Computed values

At the hybrid DFT (HSE06) level, Ag2CdSnSe3S (P1) shows a calculated least direct gap of 1.13 eV and a calculated band gap with spin-orbit coupling of 1.09 eV.